1. AlH3(N(CH3)3) adsorbed on Al-terminated NiAl(100): r2SCAN+rVV10//rev-vdW-DF2 (remark: the same calculation in rev-vdW-DF2 missed its lab check on binding energies) G_ads (harmonic), 10 Pa, 200 °C -1.78 eV, G_ads (harmonic), 10 Pa, 300 °C -1.50 eV, G_ads (harmonic), 10 Pa, 400 °C -1.23 eV
2. CH3NH2 on Al-terminated ZrAl3(110) with the ZrAl₃-type (D0₂₃) structure: RPBE//rev-vdW-DF2 (remark: the same calculation in rev-vdW-DF2 missed its lab check on binding energies) G_ads (harmonic), 10 Pa, 200 °C 0.58 eV, G_ads (harmonic), 10 Pa, 300 °C 0.82 eV, G_ads (harmonic), 10 Pa, 400 °C 1.06 eV